- IGZO (InGaZnO4) (space group P2/m), Cr at the Ga position, Ga and Zn ordered in rows, charge +1, spin 1, about Cs symmetry, nucleus: In with 6 O at 2.16 to 2.27 Å, 3.61 Å from the atom with the most spin: DD-PBE0 on HSE06 geometries ¹¹⁵In nuclear quadrupole coupling constant 210 MHz, local spin population from Voronoi analysis 0.003 electrons
- bixbyite indium oxide (space group Ia-3), Zn at the In position, charge +1, spin 1, on the In site with 6 O at a mean 2.19 Å, about C2 symmetry, nucleus: In with 6 O at 2.15 to 2.26 Å, 2.26 Å from the atom with the most spin, mean of 2 alike: HSE06 (remark: a lower, rearranged state exists) ¹¹⁵In nuclear quadrupole coupling constant 170 MHz, asymmetry parameter of the electric-field-gradient (EFG) tensor 0.30, local spin population from Voronoi analysis -0.005 electrons, local s-channel spin population (PAW-sphere projection) -0.003 electrons, p-orbital spin population in the atom's PAW sphere -0.005 electrons, d contribution to the site's PAW-sphere spin magnetisation -0.001 electrons